Simulation summary

aqueous [Zr(H2O)8]⁴⁺ (square antiprismatic, singlet) was studied in B3LYP-D4/C-PCM with no outer waters, where its shortest Zr–O(water) distance equals 2.207 Å and its longest Zr–O(H2O) bond equals 2.224 Å.